DFT results

compound & case & functional & formed Ge-Ge bond length in the final state (FS) [Å] & interatomic distance of the newly created Ge-H bond in the reaction product [Å] \\
\hline
Ge(111) surface with H termination & reaction GeH2(g) + H* → GeH3* (insertion in a surface bond) at a surface Ge atom, 1.25 nm² supercell & r2SCAN+rVV10 & 2.43 & 1.53 \\